Calculated properties

With harmonic phonons (r2SCAN+U, with PBEsol+U's Born charges), we obtain for LiCo2AlO4 (Cmmm) (element: Li) a single-axis r.m.s. atomic displacement √⟨u²⟩ of Li at T = 0 K (r2SCAN with Hubbard U) of 0.0985 Å and a single-axis r.m.s. atomic displacement √⟨u²⟩ of Li at T = 298 K (r2SCAN with Hubbard U) of 0.142 Å.